* B3 BeS, +3% uniaxial deformation along [111]: DFT-PBEsol (remark: without LO-TO splitting) ω_max(Γ) 572 cm⁻¹